Computed values

compound  space group  system  functional  minimum optical phonon frequency ω_min at the Γ point (imaginary modes negative) [cm-1]
elemental silicon-III  -  at 4.5 GPa  GGA-PBEsol  131.2
orthorhombic chromium(III) tantalate  Cmmm  -2% biaxial strain in the (001) plane  MACE-MPA-0 (machine-learned potential)  56.93
tetragonal cadmium calcium oxide CdCaO2  P-4m2  -  PET-OMat-S (machine-learned potential)  121.1
C2Si  P3m1  -  Tersoff (force field)  280.4
orthorhombic B2NP  Cmm2  -  PBE+D3(BJ)  65.86
tetragonal cobalt nickel silicide Co2NiSi6  I4/mmm  +2.4% biaxial strain in the (001) plane, other dimensions held  GGA-PBE  130.1
YLuCl6  C2  +1% uniaxial strain along [100], other dimensions held  PBE+D3(BJ)  49.25
rhombohedral nickel aluminum boride NiAl2B6  R-3m  -  MACE-MPA-0 (machine-learned potential)  68.01
CsCl-type MgAg  -  +0.75% biaxial strain in the (111) plane  vdW-DF-C09  210.8
tetragonal strontium titanium ruthenium oxide Sr2TiRuO6  P4/mmm  on the lattice of Ba2TiRuO6  MACE-MPA-0 (machine-learned potential)  -182.4
BiSbS3  -  free-standing 2D crystal  PET-MAD-S 1.6+D3(BJ) (machine-learned potential)  42.17
GaAl2P2As  Imm2  +4.5% shear strain between [001] and [100]  CHGNet 0.3.0+D3(BJ) (machine-learned potential)  61.24